DFT results

Compound & Case & Method & Remark & Result \\
\hline
vacuum-separated HfO2 (001) slab containing 5 cation planes and constructed from the antipolar orthorhombic structure (space group Pbca) & pristine surface, indexed using lattice parameters 10.0, 5.2 and 5.0 Å & r2SCAN on r2SCAN+rVV10 geometries & not checked against measurements & surface formation energy (mean of both faces) 1.9 J m-2; relative energy ΔE referenced to monoclinic P21/c bulk 670.5 meV per cation; bulk energy of the parent phase with respect to monoclinic P21/c bulk 44.1 meV per cation; abs(E_vac(top face) − E_vac(bottom face)) 0.00 eV \\
a free-standing (011) film of 4 cation layers cut from monoclinic (P21/c) ZrO2 & bare & r2SCAN on r2SCAN+rVV10 geometries & not checked against measurements & surface formation energy (mean of both faces) 1.5 J m-2; relative energy ΔE referenced to monoclinic P21/c bulk 903.8 meV per cation; abs(E_vac(top face) − E_vac(bottom face)) 0.00 eV \\